DFT results

HSE06 predicts that the Ga(Si)–Ti(Si) pair in 4H-silicon carbide (4H polytype, charge 0, spin 1/2, on the hexagonal site of Si and the quasi-cubic site of Si, about Cs symmetry) (remark: probably depends on the cell's size) has a N↑ − N↓ summed over all C atoms of 0.94 electrons, a N↑ − N↓ summed over all Ga atoms of 0.03 electrons, a N↑ − N↓ summed over all Si atoms of 0.03 electrons and a N↑ − N↓ summed over all Ti atoms of 0.00 electrons. PBEsol on HSE06 geometries gives the S(C)–H(i) pair in diamond (carbon) (charge 0, spin 1/2, about Cs symmetry) a N↑ − N↓ summed over all C atoms of 0.72 electrons, a N↑ − N↓ summed over all H atoms of 0.02 electrons and a N↑ − N↓ summed over all S atoms of 0.26 electrons. DD-PBE0 on HSE06 geometries predicts that the C(O)–Fe(Ga) pair in β-gallium oxide (charge +1, spin 2, on the Ga site with 6 O at a mean 2.00 Å and the O site with 3 Ga at a mean 1.87 Å, about Cs symmetry) (remark: may be spin-contaminated) has a N↑ − N↓ summed over all C atoms of -0.42 electrons, a N↑ − N↓ summed over all Fe atoms of 4.04 electrons, a N↑ − N↓ summed over all Ga atoms of 0.01 electrons and a N↑ − N↓ summed over all O atoms of 0.37 electrons. r2SCAN on HSE06 geometries predicts that C on O's site next to Ga on In's site in bixbyite In2O3 [Ia-3] (charge +3, spin 1/2, on the In site with 6 O at a mean 2.19 Å, about C1 symmetry) (remark: probably depends on the cell's size) has a N↑ − N↓ summed over all C atoms of 0.02 electrons, a N↑ − N↓ summed over all Ga atoms of 0.02 electrons, a N↑ − N↓ summed over all In atoms of 0.42 electrons and a N↑ − N↓ summed over all O atoms of 0.54 electrons.